First-principles data

Compound & Symmetry & Case & Theory & Remark & Result \\
\hline
bare Ta(110) & - & B atom (in BCl2; bonded to 2 Cl, and to 3 Ta of the surface) of the adsorbed product of the step BCl3 → BCl2* + Cl*, coverage 0.81 per nm² & r2SCAN ΔSCF on r2SCAN+rVV10 geometries & not checked against measurements; the product may have lower forms & EB(B 1s) + Φ(adsorbate-free surface) − EB(B 1s of B bonded to 3 Cl in gas-phase BCl3) -5.58 eV; initial-state B 1s binding energy shift (vs. B bound to 3 Cl in gaseous BCl3, work function of the adsorbate-free surface added) -1.80 eV; final-state (FS) term of the B 1s CLS (ref. B bound to 3 Cl in BCl3 gas, adsorbate-free surface WF added) -3.78 eV \\
4H-SiC & P63mc & B on Si's site next to Sc on Si's site, 4H polytype, charge 0, on the Si site with 4 C at 1.88 to 1.89 Å, atom: B with 4 C at 1.61 to 1.84 Å, part of the defect & r2SCAN ΔSCF & such values missed their lab check, which had only other elements & B 1s core-level binding energy shift relative to substitutional B on the Si site in charge state -1 0.75 eV; B 1s initial-state CLS vs. B_Si (q = -1) 0.64 eV; final-state screening term in ΔEB(B 1s) relative to B_Si(q = -1) 0.11 eV \\
indium phosphide (InP) & - & B-for-In substitution neighboring H at an interstitial site, charge +1, atom: B with 3 P at 1.96 Å, part of the defect & HSE06 ΔSCF on r2SCAN geometries & such values missed their lab check, which had only other elements; one k-point can split like atoms by about 0.3 eV & B 1s core-level binding energy shift relative to substitutional B on the In site in charge state 0 0.19 eV \\
h-boron nitride & P63/mmc & B-on-N antisite defect neighboring a Mg-for-B substitution, at the measured lattice, charge +1, atom: B with 2 N at 1.45 to 1.46 Å, 1.5 Å from the defect & r2SCAN ΔSCF & such values missed their lab check, which had only other elements & B 1s BE shift vs. pristine crystal -0.46 eV; initial-state term of ΔEB(B 1s) (defective minus perfect crystal) 0.84 eV; screening contribution to the B 1s binding-energy shift with respect to the pristine crystal -1.30 eV \\
amorphous InGaZnO4 with 6.9 OH per nm² & - & B atom (in BClHO; bonded to O and Cl, and to O of the surface) of the adsorbed product of the step O-BCl2* + H2O → O-BCl(OH)* + HCl (earlier: BCl3 binds at O-H and loses Cl as HCl), coverage 0.86 per nm² & HSE06 ΔSCF on r2SCAN+rVV10 geometries & not checked against measurements; one small patch, and a learned potential made the glass; the surface is metastable, as it has a lower form; the product may have lower forms & ΔBE(B 1s) vs. gas-phase BCl3 (reference B bonded to 3 Cl) -3.20 eV \\
F-terminated monoclinic HfO2(001) (7.6 bridging F/nm²) & - & B atom (in B2H6; bonded to 3 H, and to O of the surface) of reacted B2H6 (rearranged), at a coverage of 0.95/nm² & r2SCAN ΔSCF on r2SCAN+rVV10 geometries & not checked against measurements; one of several forms of this termination; the surface is metastable, as it has a lower form; other products may be lower & B 1s binding energy shift relative to B bonded to 4 H and B in gas-phase B2H6 -1.46 eV; B 1s chemical shift in the initial-state approximation, referenced to boron bonded to 4 H and one B in the free B2H6 molecule 0.14 eV; B 1s BE shift due to final-state effects (ref. B bound to 4 H and B in B2H6 vapour) -1.60 eV \\
gallium nitride (GaN) & - & B-for-Ga substitution neighboring a Ca-for-Ga substitution, charge -1, atom: B with 3 N at 1.46 to 1.56 Å, part of the defect & PBEsol ΔSCF on r2SCAN geometries & such values missed their lab check, which had only other elements & B 1s core-level binding energy shift relative to substitutional B on the Ga site in charge state 0 -0.80 eV \\
hafnon (hafnium silicate) & - & B-for-Si substitution neighboring a Ti-for-Hf substitution, charge -1, atom: B with 4 O at 1.48 to 1.52 Å, part of the defect & HSE06 ΔSCF on r2SCAN geometries & such values missed their lab check, which had only other elements & B 1s core-level binding energy shift relative to substitutional B on the Si site in charge state -1 0.13 eV \\